Simulation summary

| formula | symmetry | system | functional | result |
|---|---|---|---|---|
| InSn | C2/m | (010) surface, 8.5 Å film | DFT-PBEsol | mean distance to the nearest neighbour 3.216 Å; distance between the film's outermost nuclei 6.479 Å; shortest distance between two atoms 3.152 Å |
| ordered Sc0.5In0.5N | - | (110) surface slab, ~9 Å thick ({100} of the parent cubic lattice), outermost Sc replaced by Al | DFT-PBEsol | mean distance to the nearest neighbour 2.153 Å; height between the outermost atoms 6.913 Å; distance from a replaced site to the nearest atom of the rest of the film 1.935 Å |
| ordered In0.5Ga0.5P(100) surface | No. 31 | d_slab = 8.0 Å | DFT-PBEsol | mean distance to the nearest neighbour 2.383 Å; distance between the film's outermost nuclei 6.628 Å; shortest distance between two atoms 2.320 Å |
| BaLaBi | Imm2 | (010) surface, 10.4 Å film | DFT-PBE | mean distance to the nearest neighbour 3.453 Å; distance between the film's outermost nuclei 9.666 Å; shortest distance between two atoms 3.280 Å |
| silver sulphide(100) surface | No. 63 | d_slab = 7.0 Å | DFT-PBEsol | mean distance to the nearest neighbour 2.404 Å; distance between the film's outermost nuclei 6.109 Å; shortest distance between two atoms 2.346 Å |
| C49 titanium disilicide(100) surface | - | d_slab = 5.3 Å | DFT-PBEsol | mean distance to the nearest neighbour 2.500 Å; distance between the film's outermost nuclei 3.957 Å; shortest distance between two atoms 2.446 Å |
| Ruddlesden-Popper Ba2ZrS4(100) surface | - | d_slab = 4.9 Å | DFT-PBEsol | mean distance to the nearest neighbour 2.632 Å; distance between the film's outermost nuclei 3.375 Å; shortest distance between two atoms 2.405 Å |
| WTiN2(10-10) surface | No. 164 | d_slab = 9.9 Å | DFT-PBE | mean distance to the nearest neighbour 2.055 Å; distance between the film's outermost nuclei 8.411 Å; shortest distance between two atoms 1.956 Å |